* tetragonal Sr2TiZrO6 in P4/mmm, No. 123: r2SCAN V/N 13.1 Å^3/atom